We ran PBEsol on a boron-on-indium substitution in bixbyite indium(III) oxide (space group Ia-3) (In site symmetry C2, defect charge 0, B off-site (interstitial + vacancy type)) and found that its distance from B to O (the 5th nearest O among the neighbors of B and of its starting site) is 3.11 Å, its stretching force constant between B and O (the 5th nearest O among the neighbors of B and of its starting site) is -0.6 eV/Å², its distance from B to O (the 6th nearest O among the neighbors of B and of its starting site) is 3.37 Å and its stretching force constant between B and O (the 6th nearest O among the neighbors of B and of its starting site) is -0.6 eV/Å².